Simulation summary

compound  space group  method  result
Ba2CuO2F  R-3m, No. 166  HSE06  elastic constant C33 54.99 GPa; elastic constant C44 13.38 GPa; Poisson's ratio (Hill average) 0.367; longitudinal speed of sound in a polycrystal 3.682 km/s; transverse speed of sound in a polycrystal 1.686 km/s; elastic Debye temperature 202.4 K
LaGaIn2O6  R-3, No. 148  PBEsol  elastic constant C33 197.4 GPa; elastic constant C44 43.91 GPa; Poisson's ratio (Hill average) 0.307; longitudinal speed of sound in a polycrystal 5.729 km/s; transverse speed of sound in a polycrystal 3.024 km/s; elastic Debye temperature 415.1 K
HfTa2W3  P-3m1, No. 164  PBEsol  elastic constant C33 328.5 GPa; elastic constant C44 73.65 GPa; Drude plasma energy (mean over directions) 6.478 eV; Drude plasma energy (in the basal plane) 6.630 eV; Drude plasma energy (along c) 6.163 eV; resistivity times mean free path, ρλ (mean over directions) 6.679 10⁻¹⁶ Ω m²
AgCu2Cl4  I-4, No. 82  GFN1-xTB (tight binding)  elastic constant C33 22.62 GPa; elastic constant C44 6.53 GPa; Poisson's ratio (Hill average) 0.372; longitudinal speed of sound in a polycrystal 2.674 km/s; transverse speed of sound in a polycrystal 1.209 km/s; elastic Debye temperature 135.7 K
BaLuO6I  P312  PBEsol  elastic constant C33 83.09 GPa; elastic constant C44 31.04 GPa; Poisson's ratio (Hill average) 0.317; longitudinal speed of sound in a polycrystal 4.529 km/s; transverse speed of sound in a polycrystal 2.343 km/s; elastic Debye temperature 307.8 K
YPdZnGe2  I-4m2, No. 119  PBEsol  elastic constant C33 192.6 GPa; elastic constant C44 58.63 GPa; Drude plasma energy (mean over directions) 4.207 eV; Drude plasma energy (in the basal plane) 4.447 eV; Drude plasma energy (along c) 3.680 eV; resistivity times mean free path, ρλ (mean over directions) 21.89 10⁻¹⁶ Ω m²
YTi3B8  P6/mmm, No. 191  r2SCAN  elastic constant C33 406.2 GPa; elastic constant C44 223.1 GPa; highest zone-centre vibration of the computed cell 912.8 cm⁻¹; energy of mixing from YB2 and TiB2 in the P6/mmm structure 91.50 meV/atom; Poisson's ratio (Hill average) 0.124; longitudinal speed of sound in a polycrystal 10.67 km/s
SrNi2Ga3  P6/mmm, No. 191  PBEsol  elastic constant C33 166.0 GPa; elastic constant C44 58.68 GPa; Drude plasma energy (mean over directions) 5.321 eV; Drude plasma energy (in the basal plane) 4.935 eV; Drude plasma energy (along c) 6.019 eV; resistivity times mean free path, ρλ (mean over directions) 9.460 10⁻¹⁶ Ω m²
PbTe2  I4/mcm, No. 140  PBEsol  elastic constant C33 54.13 GPa; elastic constant C44 23.47 GPa; Poisson's ratio (Hill average) 0.331; longitudinal speed of sound in a polycrystal 2.911 km/s; transverse speed of sound in a polycrystal 1.463 km/s; elastic Debye temperature 153.8 K
BaCaGa  P4/nmm, No. 129  PBEsol  elastic constant C33 28.32 GPa; elastic constant C44 9.55 GPa; Drude plasma energy (mean over directions) 3.501 eV; Drude plasma energy (in the basal plane) 4.006 eV; Drude plasma energy (along c) 2.162 eV; resistivity times mean free path, ρλ (mean over directions) 19.88 10⁻¹⁶ Ω m²
BaCaLa2Au  P4/mmm, No. 123  optB88-vdW  elastic constant C33 73.93 GPa; elastic constant C44 14.32 GPa; Poisson's ratio (Hill average) 0.319; longitudinal speed of sound in a polycrystal 3.380 km/s; transverse speed of sound in a polycrystal 1.742 km/s; elastic Debye temperature 169.3 K
Y3PdIn2  P-3m1, No. 164  PBEsol  elastic constant C33 120.6 GPa; elastic constant C44 21.60 GPa; Poisson's ratio (Hill average) 0.387; longitudinal speed of sound in a polycrystal 3.772 km/s; transverse speed of sound in a polycrystal 1.620 km/s; elastic Debye temperature 188.7 K